{"formula": "Pb5S2Se2Te", "sg": "R3m", "xc": "LAK", "remark": "doubtful: it includes the strain energy of another functional's geometry", "formation energy per atom [eV/atom]": -0.7}
{"formula": "Pt3 S1", "sg": "No. 63", "xc": "MACE-MPA-0 (machine-learned potential)", "remark": "doubtful: it relaxed to a cell whose proportions differ from the given one's by over 8%", "mean atomic volume [Å³ per atom]": 17}
{"formula": "AgCuTl2S4", "sg": "I-42m", "xc": "SevenNet-l3i5 (machine-learned potential)", "second-order elastic constant C44 [GPa]": 16.83, "isotropic Poisson ratio (VRH)": 0.379, "polycrystalline P-wave velocity [km/s]": 3.379, "vt (polycrystal) [km/s]": 1.490, "elastic Debye temperature θD [K]": 171.9}
{"formula": "Co1 Cu2 Fe2", "sg": "No. 10", "xc": "GGA-PBEsol", "average distance from Cu to its 12 nearest neighbors [angstrom]": 2.510, "average distance from Fe to its 12 nearest neighbors [angstrom]": 2.508}